Calculated properties

When the etch step F2(g) → F (on the site's neighbour Si) + F (on the site's own Si), with the surface's Si-Si (the named bond) parted (the first reaction of F2 near the Si-Si chain bond of (*Si)(*SiH)2SiH) on hydrogen-terminated silicon (110) with one Si-H bond per top-layer atom (1.25 nm² cell) is calculated with RPBE//r²SCAN+rVV10 (remark: not checked against measurements), the energy change on forming the product from the separated reactants is -5.83 eV. When interstitial Fe in monoclinic ZrO2 in P21/c (charge +3, 3 unpaired electrons) is calculated with PBEsol (partly with r²SCAN force constants) + T-matrix (remark: not checked against measurements; the defect's scattering is probably a little low; a charged defect's resonance can depend on the cell's size; leaves out scattering by the defect's spin or reorientation; the host's anharmonic force constants fit less well than usual), the minimum resonant phonon-scattering frequency, sharp or broad, from the phase shifts δ(ω) is 3.0 THz. When one Br atom captured by the Rh monovacancy in RhSi in Pnma, no. 62 is calculated with PBEsol on rescaled r²SCAN geometries (remark: not checked against measurements; the lowest interstitial has a host atom off its site, which may take a high barrier to reach; the small cell strains the interstitial, raising its energy), the base-10 logarithm of the number of vacancies per host atom needed to bind half of the bromine atoms at 100 °C is -50.3, the base-10 logarithm of the number of vacancies per host atom needed to bind half of the bromine atoms at 400 °C is -27.7 and the base-10 logarithm of the number of vacancies per host atom needed to bind half of the bromine atoms at 800 °C is -17.3. When an interstitial O₂ molecule in a-InGaO with In:Ga = 2:1 (charge 0, as a triplet O2 molecule, with O bonded to In at 2.33 Å, In at 2.52 Å, and O bonded to In at 2.64 Å, In at 2.65 Å) is calculated with DFT (r2SCAN) (remark: a learned potential made the glass), the highest harmonic wavenumber of the defect with the host atoms frozen is 1343 cm^-1 and the Bader charge averaged over those O atoms is -0.16 e. When the elementary step SiH₃Cl* → SiH₂Cl* + H* on NiSi(111) (Ni/Si termination, PF₃ precoverage 2.6 nm⁻²) (1.16 nm² cell) is calculated with optB88-vdW//rev-vdW-DF2 (remark: the same calculation in rev-vdW-DF2 missed its lab check on clean surfaces' barriers; an adsorbed state may be short-lived), the E_TS − E_IS, with the adsorbed reactant as initial state is 0.56 eV. We ran DFT-PBEsol on an added Cl atom in PdSi in Pnma, no. 62 (having taken the site of one Si, which it pushed off) (remark: not checked against measurements; a lower pair with a displaced host atom isn't counted) and found that its formation energy above that of the most favorable Cl site, at the Pd-rich extreme where the formation energy of a native defect falls to zero is 2.66 eV, its formation energy above that of the most favorable Cl site, at the Si-rich extreme where the formation energy of a native defect falls to zero is 1.76 eV and its formation energy relative to the most stable Cl site, at the midpoint of the chemical potential range is 1.86 eV. When tungsten replacing indium next to an indium vacancy in bixbyite In₂O₃ (charge +1, spin 1/2, on the In site with 6 O at a mean 2.18 Å and the In site with 6 O at a mean 2.19 Å, about C1 symmetry, nucleus: In with 6 O at 2.11 to 2.22 Å, 2.16 Å from the atom with the most spin) is calculated with DD-PBE0 on HSE06 geometries (remark: this charge is never the stable one), the quadrupolar coupling constant C_Q of ¹¹⁵In is -107 MHz and the spin density integrated over the atom's Voronoi cell is -0.006 electrons. We ran DFT (r2SCAN) on O on As's site in zinc-blende AlAs in F-43m (charge -1, Cs symmetry, local vibrational mode: the 6th highest of 8, in a phonon gap) (remark: its lab check passed, but had no case like this) and found that its harmonic frequency is 244 cm^-1 and its harmonic wavenumber after ¹⁶O → ¹⁸O isotopic substitution of the defect's oxygen is 237 cm^-1. When a C atom (bonded to H, C and S, and to Ge of the surface; one of 2 alike) of intact adsorbed thiophene on bare Ge(100), with buckled dimers (p(2×2)) (coverage 0.78 per nm²) is calculated with HSE06 ΔSCF on r²SCAN+rVV10 geometries (remark: not checked against measurements), the core-level C 1s binding-energy shift (relative to C bonded to H, C and S in gaseous thiophene) is -1.29 eV. When the gas-phase protolysis Ir(acac)(cod) + H2O2 → Ir(OOH)(cod) + Hacac (Hacac: acetylacetone (enol), acac: acetylacetonate, cod: 1,5-cyclooctadiene) is calculated with ωB97X-D3(BJ), the length of the new hydrogen–oxygen bond in the second reaction product is 1.01 angstrom and the Mayer bond order of the new H-O bond in the second product is 0.86. We ran LAK ΔSCF on r²SCAN geometries on an In atom (with a share of the trapped electrons; neighbours O at 2.07, 2.12, 2.30 and 2.40 Å; nearest metal In at 2.75 Å; 2.91 Å from the defect) at interstitial H (charge -1; as a hydroxyl; nearest metals Zn at 2.5 Å, In at 2.6 Å, Zn at 2.9 Å, In at 2.9 Å and Zn at 3.4 Å) in amorphous In-Ga-Zn oxide (In:Ga:Zn = 1:1:4) (remark: not checked against measurements; a learned potential made the glass; metals trap two of the electrons, and in HSE06 such forms are almost never as stable as charge +1; includes a lasting rearrangement of the glass; without the cell's charged background, about 0.2 eV higher per unit of positive charge) and found that its ΔE_B(In 3d) with respect to the pristine-film In average is -0.22 eV. When the reaction IrCp(CO)2* → Ir(cyclo[CCHCHCHCH])(CO)2* + H* on Ir(211) precovered with 5.5 H per nm² (1.82 nm² cell) is calculated with harmonic transition-state theory on rev-vdW-DF2 (remark: this method missed its lab check on clean surfaces' barriers; may be too fast, as any rise to the separated fragments isn't counted), the log10 of the probability of reaction per impinging gas molecule at 300 °C, provided the layer does not block it is 0.0. We ran RPBE on r²SCAN+rVV10 geometries on a zero-bias junction of FE Hf₀.₅Zr₀.₅O₂(001) (Pca2_1) with N-terminated TiN(111) on both sides (8 cation planes thick, ordered alloy, rock-salt TiN strained to fit the film, abrupt single-domain model, polarization counted from cubic fluorite, with 1/2 O removed for each outermost cation at its top interface, polarized toward the top interface) (remark: not checked against measurements; an electrode reconstructed; an electrode reconstructed in the reference capacitor) and found that its change in electron barrier height at the top interface relative to the stoichiometric interface is -1.45 eV. When bromine replacing oxygen in tetragonal perovskite PbTiO₃ (on the 1b site with 1 Ti neighbours at a mean 1.76 Å) is calculated with DD-RSH-CAM (remark: a further charge may be stable; this method missed its lab check), the q_max (stable charge states) is 1 e and the lowest stable charge state q is 0.00 e. We ran r²SCAN+rVV10 on a surface Cu atom (bonded to 2 H and O, and to B of the adsorbate; 0.5 Å below the adsorbate-free surface's top heavy atom) beside reacted B2H6 (rearranged) on bare Cu2O(111) (coverage 0.81 per nm²) (remark: another termination may be more stable; the surface is metastable, as it has a lower form; includes a rearrangement of the slab; other products may be lower) and found that its length of the shortest copper–hydrogen bond is 1.73 angstrom, its largest bonded Cu–H distance is 1.80 angstrom, its d(Cu–O) is 1.88 angstrom and its copper–boron bond distance to the adsorbate is 2.10 angstrom. When N at an O vacancy near the interface of a HfO₂/SiO₂ stack on Si(001) (0.1 Å into the amorphous SiO2 from interface 1, the upper (001) face of Si against SiO2) is calculated with hybrid DFT (HSE06) (remark: one site in one model), the net spin moment, q = -1 is 0.00 μ_B, the N–Si bond length, the shortest bond of the N atom, in charge state -1 is 1.622 angstrom and the Q(N) from IAO analysis, charge state -1 is -1.16 e. When AlH(CH3)2F adsorbed on Al/Ru-terminated RuAl(110) is calculated with optB88-vdW//rev-vdW-DF2 (remark: the same calculation in rev-vdW-DF2 missed its lab check), the energy of formation from Al(s), CH₄(g), HF(g) and H₂(g) is -2.06 eV. When the reaction Al-O + HCl → Al-Cl + H-O of one molecule with one Al-O bond in vitreous Al₂SiO₅ (at one 1.75 Å bond picked as typical, with the attacked Al bonded to 4 O, and the leaving O to 1 Si and 2 Al at angles of 116° and 150° to the bond) is calculated with r²SCAN+rVV10 (remark: a learned potential made the glass), the zero-point contribution to the precursor-state energy (referenced to the gas-phase molecule and pristine glass) is 0.12 eV. When an In atom (neighbours O at 2.18, 2.18, 2.19, 2.19, 2.21 and 2.27 Å; nearest metal Zn at 3.11 Å; 6.16 Å from the defect) at an O vacancy holding one H (charge 0; as H on metal; the missing O was bonded to 1 In and 3 Zn; nearest metals Zn at 1.9 Å, Zn at 2.2 Å, Zn at 2.2 Å, In at 2.7 Å and Zn at 3.1 Å) in amorphous In-Zn-O with In:Zn = 1:5 is calculated with HSE06 on r²SCAN geometries (remark: a learned potential made the glass; it may ionize in a larger cell; this form is never the stable one in HSE06), the s contribution to the local spin moment in the PAW sphere is 0.002 electrons, the p-orbital spin population in the atom's PAW sphere is 0.001 electrons and the d contribution to the atomic spin moment inside the PAW sphere is 0.001 electrons. We ran DFT (r2SCAN) on an O atom (bonded to 4 Zn; 2.42 Å from the defect) at an O vacancy holding one H (charge -1; as H on metal; the missing O was bonded to 1 Ga and 3 Zn; nearest metals Ga at 1.7 Å, Zn at 1.8 Å, Zn at 2.3 Å, Zn at 2.6 Å and Zn at 3.1 Å) in amorphous Ga-Zn-O with Ga:Zn = 1:5 (remark: not checked against measurements; a learned potential made the glass; it may ionize in a larger cell; metals trap two of the electrons, and in HSE06 such forms are almost never as stable as charge +1; without the cell's charged background, about 0.2 eV higher per unit of positive charge; with the core hole its sign may differ) and found that its initial-state O 1s binding energy relative to the average for oxygen in the defect-free film is -0.40 eV and its O 1s BE shift (initial state only, same atom, defective minus pristine) is 0.04 eV. We ran PBEsol ΔSCF on r²SCAN+rVV10 geometries on a Sn atom (bonded to 2 Cl, and to O of the surface) of intact adsorbed SnCl2 on α-cristobalite SiO2(101) with 4.9 single silanols per nm² (coverage 0.61 per nm²) (remark: not checked against measurements) and found that its Sn 3d5/2 binding energy shift relative to Sn bonded to 2 Cl in gas-phase SnCl₂ is -1.06 eV. We ran LAK ΔSCF on r²SCAN geometries on an In atom (with a share of the trapped electrons; neighbours O at 2.14, 2.15, 2.19 and 2.23 Å; nearest metal In at 2.87 Å; 2.23 Å from the defect) at an O vacancy (charge 0; the missing O was bonded to 3 In and 1 Zn; nearest metals In at 1.9 Å, In at 2.2 Å, Zn at 2.5 Å, In at 2.6 Å and Ga at 3.2 Å) in amorphous In-Ga-Zn oxide (In:Ga:Zn = 4:1:1) (remark: not checked against measurements; a learned potential made the glass) and found that its ΔE_B(In 3d) with respect to the pristine-film In average is -0.44 eV. When the reaction Ge-Ge + H2S → Ge-SH + H-Ge of one molecule with one Ge-Ge bond in vitreous GeSe (at one 2.59 Å bond picked for a low transition state, with the attacked Ge bonded to 3 Se and 1 Ge, and the leaving Ge to 2 Se and 2 Ge at angles of 95°, 100° and 168° to the bond) is calculated with PBE0-D3(BJ) on r²SCAN+rVV10 geometries (remark: the same calculation in r2SCAN+rVV10 missed its lab check on reaction energies; a learned potential made the glass; other bonds change too), the E(product) − E(empty glass) − E(free molecule) is 0.32 eV. When perovskite BaZrO3 with 1 Ga for Zr and 1 interstitial H in 8 formula units (lowest arrangement found, stress-free, space group Pm, pseudocubic axes a ≤ b ≤ c) is calculated with PBEsol on r²SCAN+rVV10 geometries (remark: not checked against measurements; its symmetry isn't settled), the mean Born dynamical charge of barium in the a direction is 2.75 e, the average Born effective charge of Ba along the b axis is 2.73 e, the mean cc component of the Born effective charge tensor of Ba is 2.78 e, the mean Born dynamical charge of zirconium in the a direction is 6.03 e, the average Born effective charge of Zr along the b axis is 6.04 e and the mean cc component of the Born effective charge tensor of Zr is 5.88 e.